Simulation summary

## lone H ad-atom on Rh(100)
RPBE results
remark: not checked against measurements
adsorption energy from the free atom (negative if bound): -2.666 eV

## Co monomer on Cu(111) with a quarter of the first-layer atoms replaced by Mg
RPBE results
remark: the same calculation in r2SCAN+rVV10 missed its lab check on metal adatoms; the added element's arrangement is assumed
adsorption energy from the free atom (negative if bound): -2.721 eV